First-principles data

r²SCAN run on In5Ga3P6Sb2 [Fmm2, #42] finished: computed widest gap near the Fermi level = 0.740 eV, computed gap between filled and empty levels = 0.740 eV
LC-ωPBE run on MoPO4 [Cmcm], Mn substituting for Mo, 1 in 8 (remark: not the ground state; doubtful: the cell isn't fully relaxed) finished: computed widest gap near the Fermi level = 3.618 eV, computed gap between filled and empty levels = 0.000 eV, net spin moment of the cell = 25 μB, largest spin moment on one atom = 4.367 μB
HSE run on AgGeAsO5 [C2/c] finished: computed widest gap near the Fermi level = 2.352 eV, computed gap between filled and empty levels = 2.352 eV
HSE run on MgCdZnO3 [P63mc] finished: computed widest gap near the Fermi level = 2.140 eV, computed gap between filled and empty levels = 2.140 eV
HSE run on Pb3S2Se [P4/mmm, #123], substitutional Al impurity at the Pb site (Al_{Pb}) (next to 5 S and 1 Se), 1 out of 12 (remark: doubtful: the cells may differ in a second way, such as a distortion that only some of them made, so their differences needn't come from the stated change) finished: computed widest gap near the Fermi level = 0.979 eV, computed gap between filled and empty levels = 0.000 eV
r²SCAN run on B-V2O5 [C2/c], Hf substituting for V, 25% Hf finished: computed widest gap near the Fermi level = 1.100 eV, computed gap between filled and empty levels = 0.774 eV [lab value: undoped V2O5 (Pmmn): band gap = 2.23 eV]
DD-RSH-CAM run on InGa2Al3P6 [P1], B substituting for Ga, 1 in 6 finished: computed widest gap near the Fermi level = 2.441 eV, computed gap between filled and empty levels = 2.441 eV
HSE run on AgIn5S4Se4 [P-42m, #111], substitutional Al impurity at the In site (Al_{In}) (next to 2 S and 2 Se), 1 out of 10 finished: computed widest gap near the Fermi level = 1.225 eV, computed gap between filled and empty levels = 1.225 eV
DD-r2SCANH run on cotunnite (PbCl2) finished: computed widest gap near the Fermi level = 5.643 eV, computed gap between filled and empty levels = 5.643 eV [lab value: band gap = 4.86 eV (orthorhombic, 5 K, from n=1 and n=2 excitons, assumed hydrogenic, exciton series)]
WC run on rutile-type ZrO2, substitutional F impurity at the O site (F_{O}), F doping level: 6.25% finished: computed widest gap near the Fermi level = 3.582 eV, computed gap between filled and empty levels = 0.000 eV [lab value: ZrO2 (phase not stated): band gap = 5.8 eV (gate oxide)]
DD-RSH-CAM run on HfSnS4 [P-3m1, #164], neutral Hf vacancy defect (v_{Hf}), supercell size: 36 atoms finished: computed widest gap near the Fermi level = 1.869 eV, computed gap between filled and empty levels = 1.869 eV
LDA run on cubic KTaO3, neutral H interstitial defect (H_{i}), supercell size: 40 atoms finished: computed widest gap near the Fermi level = 2.091 eV, computed gap between filled and empty levels = 0.000 eV [lab value: undoped KTaO3 (Pm-3m): band gap = 3.4 eV]
HSE run on Cd3ZnSe2Te2 [Pm, #6], substitutional In impurity at the Cd site (In_{Cd}) (site 2 of 3), 1 out of 12 finished: computed widest gap near the Fermi level = 0.954 eV, computed gap between filled and empty levels = 0.000 eV
r²SCAN run on Na2In2SiS6 [Cc, #9], substitutional Al impurity at the Si site (Al_{Si}), 1 out of 4 finished: computed widest gap near the Fermi level = 2.139 eV, computed gap between filled and empty levels = 0.643 eV [lab value: undoped Na2In2SiS6 (monoclinic, Cc): band gap = 3.27 eV]
SOGGA run on In2GaP2As [Cm, #8] finished: computed widest gap near the Fermi level = 0.355 eV, computed gap between filled and empty levels = 0.355 eV
HSE run on MgCd5S4Te2 [P3m1, #156], neutral S vacancy defect (v_{S}) (site 4 of 4), supercell size: 36 atoms finished: computed widest gap near the Fermi level = 1.153 eV, computed gap between filled and empty levels = 1.153 eV